Simulation summary

CaTiO3 [R-3], neutral calcium-on-titanium antisite, 40-atom supercell
functional: HSE06
mean outward displacement of first-shell atoms from the defect site: 0.266 Å
maximum host-atom displacement: 0.509 Å

GdSnO [P4/nmm], neutral gadolinium vacancy, 24-atom supercell
functional: PBEsol
mean outward displacement of first-shell atoms from the defect site: 0.213 Å
maximum host-atom displacement: 0.217 Å